{"formula": "monoclinic Cu₂ZnSnS₂Se₂", "sg": "C2, No. 5", "xc": "PET-OMAD-S (machine-learned potential)", "volume [Å³/atom]": 20.9}
{"formula": "tetragonal RbCu₄Bi₃", "sg": "P4/mmm, No. 123", "xc": "DFT (r2SCAN)", "volume [Å³/atom]": 23.6}